Computed values

Task: estimate the r2SCAN result for C54-TiSi$_{2}$ (under uniaxial strain of +2.4% in the [100] direction, other dimensions fixed).
Answer: lowest ω$_{opt}$(Γ) (< 0 if imaginary) 182.6 cm⁻¹

Q: What does r2SCAN give for ZrRuAg$_{2}$ (I4/mmm)?
A: The ab-plane ρ × λ is 26.69 10⁻¹⁶ Ω m² and the ρλ figure of merit for c-axis transport is 15.64 10⁻¹⁶ Ω m².

Task: estimate the PBEsol result for TaRhNi$_{4}$ (F$\bar{4}$3m) ((001) plane strained biaxially by +0.75%).
Answer: lowest ω$_{opt}$(Γ) (< 0 if imaginary) 106.8 cm⁻¹

Task: estimate the PET-OMat-S (machine-learned potential) result for ordered Rb$_{0.6}$Na$_{0.4}$I (Immm).
Answer: bulk modulus B$_{0}$ 11 GPa

Task: estimate the PBEsol result for RbVN$_{2}$ (Fd$\bar{3}$m) (remark: doubtful).
Answer: static dielectric constant 65.7

Q: What does PBEsol give for AuInSTe (Cc)?
A: The E$_{form}$ is -0.25 eV atom⁻¹.

Q: What does EAM (force field) give for Zr4CuPd3Al4 (P2/m)?
A: The isotropic shear modulus μ (Hill approximation) is 36.18 GPa, the Young's modulus (Voigt–Reuss–Hill average) is 99.51 GPa, the maximum zone-centre vibrational frequency of the computational cell is 384.5 cm⁻¹, the ΔE$_{mix}$ vs. Imma ZrCuAl and Imma ZrPdAl is 0.491 meV atom⁻¹, the Poisson's ratio ν$_{H}$ in the Hill approximation is 0.375 and the longitudinal wave velocity of the polycrystalline aggregate is 5.209 km s⁻¹.

Task: estimate the HSE06+D3(BJ) result for TaNbCS2 (C2/m) (on the lattice of TaNbCSe2).
Answer: electronic density of states near the Fermi level (within about 0.2 eV) 0.232 states/eV per atom

Q: What does r²SCAN50 give for Ga$_{3}$AlP$_{2}$As$_{2}$ (P3m1) (+2.4% strain applied along the [1$\bar{1}$00] axis)?
A: The calculated band gap is 3.84 eV.

Q: What does LDA give for beta-RbSiH$_{3}$?
A: The E$_{form}$ is -0.23 eV atom⁻¹.

Q: What does r2SCAN give for WTi$_{4}$C$_{5}$ (I4/m)?
A: The cell volume per atom is 10.1 Å³ per atom.

Task: estimate the r2SCAN result for CuInSiSe$_{4}$ (I$\bar{4}$).
Answer: lowest ω$_{opt}$(Γ) (< 0 if imaginary) 62.76 cm⁻¹, mean electronic dielectric constant ε$_{∞}$ 7.496 and n$_{avg}$ (long-wavelength limit, mean over directions) 2.738

Task: estimate the vdW-DF2 result for Ag$_{2}$CuAuSb$_{2}$ (P$\bar{4}$m2).
Answer: cell volume per atom 23.4 Å³ per atom

Task: estimate the MACE-MPA-0 (machine-learned potential) result for Ta$_{2}$Pd$_{3}$Ag (P4mm) (remark: doubtful: the cell is unstable against strain in DFT).
Answer: bulk modulus B$_{0}$ 197 GPa

Q: What does r2SCAN give for TiAlO3 (R-3) (remark: without LO-TO splitting)?
A: The maximum zone-center phonon frequency (no LO-TO splitting) is 735 cm⁻¹.

Task: estimate the LDA result for Hf$_{2}$SnPtSe$_{8}$ (P2/m).
Answer: electronic density of states near the Fermi level (within about 0.4 eV) 0.273 states/eV per atom

Task: estimate the HSE06 result for PtZnIn (F-43m).
Answer: electronic density of states near the Fermi level (within about 0.2 eV) 0.353 states/eV per atom, average v$_{F}$ 11.78 10⁵ m/s, isotropic shear modulus μ (Hill approximation) 17.36 GPa, Young's modulus (Voigt–Reuss–Hill average) 49.34 GPa, elastic tensor component C$_{11}$ 124.9 GPa and elastic tensor component C$_{12}$ 93.16 GPa

Task: estimate the PBEsol result for Pd$_{3}$CuSn$_{2}$ (P4/mmm).
Answer: cell volume per atom 16.2 Å³ per atom

Q: What does r2SCAN give for ScBiS$_{2}$ (P1)?
A: The lowest ω$_{opt}$(Γ) (< 0 if imaginary) is 34.87 cm⁻¹.

Q: What does mBJ give for ordered Mg$_{0.5}$Cd$_{0.5}$O (R3m) (remark: doubtful)?
A: The hole effective mass (harmonic mean over directions) is 1.408 m_0.

Q: What does LAK give for V$_{3}$Mo$_{3}$Si$_{2}$ (R32)?
A: The cell volume per atom is 14.1 Å³ per atom.

Q: What does r2SCAN give for AlWN$_{3}$ (P2$_{1}$/m)?
A: The shear sound speed (polycrystalline) is 2.485 km s⁻¹ and the Debye temperature from elastic wave velocities is 348.4 K.

Task: estimate the HSEsol result for Rb$_{2}$Cu$_{2}$HfS$_{4}$ (C222) (+1.5% strain applied along the [001] axis).
Answer: lowest ω$_{opt}$(Γ) (< 0 if imaginary) 49.39 cm⁻¹

Task: estimate the HISS result for ordered In$_{0.75}$Ga$_{0.25}$Sb (R$\bar{3}$m).
Answer: electronic density of states near the Fermi level (within about 0.2 eV) 0.498 states/eV per atom